| Formula | Space group | Method | Result |
|---|---|---|---|
| La5NiGe2 | Pbam | r2SCAN | mean Bader charge on lanthanum atoms 1.12 e; mean Bader charge on nickel atoms -1.74 e; mean Bader charge on germanium atoms -1.92 e |
| Ag6Ga2Sn | C2/c | r2SCAN | mean Bader charge on silver atoms -0.11 e; mean Bader charge on gallium atoms 0.26 e; mean Bader charge on tin atoms 0.14 e |
| C12H12Cl2CuN4O10 | P-1 | r2SCAN+rVV10 | mean Bader charge on copper atoms 1.21 e; mean Bader charge on carbon atoms 0.43 e; mean Bader charge on oxygen atoms -1.08 e; mean Bader charge on nitrogen atoms -1.32 e; mean Bader charge on hydrogen atoms 0.26 e; mean Bader charge on chlorine atoms 3.31 e |
| KSr2IrH8 | P-3m1 | r2SCAN | mean Bader charge on potassium atoms 0.78 e; mean Bader charge on strontium atoms 1.55 e; mean Bader charge on iridium atoms -0.04 e; mean Bader charge on hydrogen atoms -0.48 e |
| Ra3CoTa2O9 | P-3m1 | r2SCAN+U | mean Bader charge on radium atoms 1.63 e; mean Bader charge on cobalt atoms 1.43 e; mean Bader charge on tantalum atoms 2.93 e; mean Bader charge on oxygen atoms -1.35 e |
| Ca3Cu6Zn2 | Im-3m | r2SCAN | mean Bader charge on calcium atoms 1.29 e; mean Bader charge on copper atoms -0.47 e; mean Bader charge on zinc atoms -0.39 e |
| CeU2O7 | C2/m | r2SCAN+U | mean Bader charge on cerium atoms 2.42 e; mean Bader charge on uranium atoms 2.90 e; mean Bader charge on oxygen atoms -1.18 e |
| Ni3AuAs8 | R-3 | r2SCAN | mean Bader charge on nickel atoms 0.12 e; mean Bader charge on gold atoms -0.30 e; mean Bader charge on arsenic atoms -0.01 e |
| SrCoIrGe2 | I-4m2 | r2SCAN | mean Bader charge on strontium atoms 1.39 e; mean Bader charge on cobalt atoms -0.04 e; mean Bader charge on iridium atoms -1.03 e; mean Bader charge on germanium atoms -0.16 e |
| V2WMn | F-43m | r2SCAN | mean Bader charge on vanadium atoms 0.61 e; mean Bader charge on tungsten atoms -0.77 e; mean Bader charge on manganese atoms -0.45 e |
| TiFe5Al4 | P4/mmm | r2SCAN | mean Bader charge on titanium atoms 1.32 e; mean Bader charge on iron atoms -1.50 e; mean Bader charge on aluminum atoms 1.54 e |
| Nb2WMo8 | C2/m | r2SCAN | mean Bader charge on niobium atoms 0.52 e; mean Bader charge on tungsten atoms -0.13 e; mean Bader charge on molybdenum atoms -0.11 e |